compound; symmetry; method; remark; elastic constant C44 [GPa]; Voigt-Reuss-Hill Poisson ratio ν_VRH; polycrystalline longitudinal sound velocity [km s⁻¹]; transverse wave speed c_T in a polycrystalline solid [km s⁻¹]; Θ_D (elastic) [K]
Mo1 Ru3 Ta1 Ti1; No. 156; PET-MAD-S 1.6 (machine-learned potential); doubtful: the cell is unstable against strain in DFT; 26.10; 0.419; 4.504; 1.677; 229.4
PbGe4; R3m; PET-OMat-S (machine-learned potential); -; 22.75; 0.270; 3.621; 2.032; 222.6